Computed values

With r2SCAN, we obtain for a regular Hf-O bond near the interface of HfO₂ on Ge(001) (1.8 Å into the amorphous HfO2 from interface 1, the upper (001) face of Ge against HfO2, total charge 0, reaction: among the atoms of Hf-O + H2O, a step that breaks Ge-Ge, O-Hf, O-Hf, Hf-O and O-H and forms Ge-O, Hf-O, Hf-O and O-H) (remark: one path at one site in one model; an end point may not be fully relaxed; not checked against measurements) an E_FS − E(site⁰) − E(H₂O, gas) of -1.53 eV.